According to PBEsol, Nb3Mo3Al2 [R32] has a density of states within about 0.2 eV of the Fermi energy of 0.950 states/eV per atom.
At the r²SCAN+D3(BJ) level, AgNCO [Cmcm] (+1.6% biaxial strain in the (010) plane) shows a lowest zone-center optical phonon frequency (negative if imaginary) of 24.29 cm⁻¹.